Computed values

According to r2SCAN+rVV10, Cd(0001) on OsB2(210) (ruthenium diboride structure) has a W$_{sep}$ of 1.75 J/m², an adhesion energy W$_{ad}$ (capped at twice the metal's surface energy) of 0.92 J/m², an equilibrium contact angle of 0 ° and an interfacial spacing d of 1.63 Å.